{"formula": "tetragonal tin monoxide", "case": "nanosheet, 2L", "xc": "rev-vdW-DF2", "cleaving energy [J m-2]": 0.42}
{"formula": "Ba₂VS₄", "sg": "I4/mmm", "case": "Fe replacing vanadium (Fe_V), 1 of 5 replaced", "xc": "r2SCAN", "substitution energy E_sub [eV]": 2.04}